* a-SiO₂ slab with 4.1 surface OH per nm², bis(cyclopentadienyl)dimethylhafnium adsorbed on a full inhibitor layer of acetic acid (bound by AcOH + OH* → C2H3O2* + H2O; 3.4 per nm²), less one molecule per cell,, slab cell with a surface area of 1.45 nm²: transition-state theory on optB88-vdW//r2SCAN+rVV10 (remark: not checked against measurements; one patch of a glass that a learned potential made; the slab has a lower form; with estimated vibrations) Arrhenius activation energy of molecular desorption (250 °C) 0.91 eV, log10 of the rate constant of molecular desorption in s⁻¹ (150 °C) 7.0, log10 of the rate constant of molecular desorption in s⁻¹ (250 °C) 9.1, log10 of the rate constant of molecular desorption in s⁻¹ (350 °C) 10.4